With PBEsol ΔSCF on r2SCAN+rVV10 geometries, we obtain for a surface Zr atom (bonded to 6 O, and to Cl of the adsorbate; 1.5 Å below the adsorbate-free surface's top heavy atom) beside reacted SOCl2 (split into OS (on O and Zr), HCl (with H from the slab, on Zr) and Cl (on Zr)) on ZrO2(-111) (monoclinic, hydroxylated, bridging OH at 4.5 nm⁻²) (coverage 0.75 per nm²) (remark: its lab check passed, but had no case like this; its calibration, in a metal, may not carry over; other products may be lower; less sure for a transition metal in a compound) a binding energy Eb of the zirconium 3d5/2 level with respect to the vacuum level of the surface without adsorbates (calibrated to one measured line) of 185.93 eV.